Simulation summary

- In2 P1 Sb1 in No. 122: r²SCAN+rVV10 CBM effective mass 0.04 m0
- gallium monoiodide (GaI) in No. 139: r²SCAN+rVV10 CBM effective mass 0.31 m0
- Br1 Cs1 Li2 Se1 in No. 107: r²SCAN+rVV10 CBM effective mass 0.46 m0
- Br8 Cs3 Ge1 Tl3 in No. 166: r²SCAN+rVV10 CBM effective mass 0.64 m0